- Pd₈SnAs₂ (space group C2/m): r²SCAN ⟨V_Bader⟩(Pd) 16.1 Å3, ⟨V_Bader⟩(Sn) 16.2 Å3, ⟨V_Bader⟩(As) 14.1 Å3